DFT results

formula  space group  method  result
Mn4FeGe  Cmmm  r²SCAN  density 7.22 g/cm3; formation energy with respect to competing phases 26 meV/atom; cohesive energy E_c 3.66 eV/atom; Fermi-level density of states 0.57 per eV per atom
BaAuGa2Ge  I4mm  r²SCAN  density 8.00 g/cm3; formation energy with respect to competing phases -22 meV/atom; cohesive energy E_c 3.59 eV/atom; Fermi-level density of states 0.33 per eV per atom
TcBe16Sn8Ge7As32  P-4  r²SCAN  density 5.06 g/cm3; formation energy with respect to competing phases 41 meV/atom; cohesive energy E_c 3.53 eV/atom
Zr3Rb2Te6  C2/m  r²SCAN+rVV10  density 5.29 g/cm3; formation energy with respect to competing phases 0 meV/atom; cohesive energy E_c 4.31 eV/atom; Fermi-level density of states 0.45 per eV per atom
ZnNi2WO6  R3  r²SCAN  density 7.36 g/cm3; formation energy with respect to competing phases 44 meV/atom; cohesive energy E_c 5.29 eV/atom
GdCu5In  Pnma  r²SCAN  density 9.12 g/cm3; formation energy with respect to competing phases 7 meV/atom; cohesive energy E_c 3.93 eV/atom; Fermi-level density of states 0.51 per eV per atom
WTa6  R-3  GGA-PBEsol  density 17.37 g/cm3; formation energy with respect to competing phases 14 meV/atom; Fermi-level density of states 1.06 per eV per atom
Tl3La7N2  Cmmm  r²SCAN  density 8.04 g/cm3; formation energy with respect to competing phases 38 meV/atom; cohesive energy E_c 4.49 eV/atom; Fermi-level density of states 0.73 per eV per atom
Zr3FeI3  P21/m  r²SCAN+rVV10  density 6.16 g/cm3; formation energy with respect to competing phases 53 meV/atom; cohesive energy E_c 4.55 eV/atom; Fermi-level density of states 0.19 per eV per atom
ordered Mg0.75Zn0.25S  P-43m  r²SCAN+rVV10  density 2.55 g/cm3; formation energy with respect to competing phases 54 meV/atom; cohesive energy E_c 3.89 eV/atom
InZn2SbO6  R3  r²SCAN  density 6.78 g/cm3; formation energy with respect to competing phases 13 meV/atom; cohesive energy E_c 4.14 eV/atom
BaSb2B2O7  R32  r²SCAN+rVV10  density 5.23 g/cm3; formation energy with respect to competing phases 15 meV/atom; cohesive energy E_c 5.64 eV/atom